TlV₂F₇ (space group #2) was studied in DFT-HSE06, where its calculated smallest valence-to-conduction band separation at the same k-point equals 2.15 eV.
BaBiBS₄ (space group #11) was studied in r2SCAN+rVV10, where its theoretical density equals 5.11 g/cm3, its decomposition energy ΔEd (compound minus competing phases) equals 51 meV per atom and its E_coh per atom equals 4.41 eV/atom.